DFT results

O_3≡Si• defect near the SiO2/Si(110) interface (model 2), d_int = 3.5 Å (in a-SiO2, from interface #1); HSE06 (remark: one site in one model; not converged with the cell's size; this method missed its lab check; includes rebonding); total mass-weighted displacement, +1/0: 8.8 amu^½ Å
absorbed moisture (a single H2O, molecular or as two -OH groups) in low-density amorphous InGaZnO4 at 5.53 g/cc, at a site beside a void where it rests at charge 0 as two hydroxyls, with O bonded to Ga at 1.87 Å, Zn at 1.94 Å, and O bonded to Zn at 2.02 Å, Zn at 2.02 Å, In at 2.42 Å; HSE06 (relaxed in HSE06) (remark: a learned potential made the glass; not checked against measurements, and a related check on crystals missed; one site in one model; the glass itself moved as HSE06 relaxed it); relative energy of the two-OH form (intact molecule taken as zero): 0.00 eV